First-principles data

We ran r²SCAN+rVV10 on NbB3 [C2/c] and found that its ΔE_f is -0.53 eV/atom. When Sr2GaGeP [P21/m] is calculated with derived from HSE06, and from the study of doping limits (r²SCAN, against HSE06's band edges), the separation of the n-type and p-type Fermi-level pinning energies is 1.32 eV. When SrSn2O3(010) surface [Pcca] is calculated with r²SCAN+rVV10, the electron affinity χ from a semilocal functional is 3.34 eV and the ionization energy (IE) calculated with a semilocal XC functional is 5.61 eV. We ran RPBE on Mn5Zn2Si(114) surface [I4/mmm] (slab: large) and found that its RPBE-calculated hydrogen adsorption energy ΔE_H* is -0.74 eV, its RPBE-calculated nitrogen adsorption energy ΔE_N* is -0.79 eV and its RPBE adsorption energy of H relative to that of N is 0.05 eV. We ran r2SCAN meta-GGA on NaPdH2 [P4/mmm] and found that its G is 36 GPa and its modulus of elasticity is 89 GPa. We ran r2SCAN meta-GGA on an interstitial F atom in Zr4C3N [R-3m] and found that its binding energy of a single interstitial F atom is 0.83 eV, its effective volume of one added fluorine atom is 11.6 Å^3 and its M_tot(host cell + one F atom) − M_tot(host cell) is 0.00 μB. When C2SO4F4 [P21/c] is calculated with a fit to the RPA's screening (on r²SCAN's bands), the screening parameter is 1.41 Å⁻¹. When Nb [Pm-3n] (no spin) is calculated with r²SCAN+rVV10, the density is 8.41 g/cm^3, the cohesive energy (E_coh) is 6.67 eV/atom and the DOS(E_F) is 1.265 per eV per atom. In experiments on Nb (Im-3m), the cohesive energy is 7.47 eV per atom (sublimation energy). In experiments on Nb (cubic, Im-3m), the density is 8.57 g/cm³ (298 K).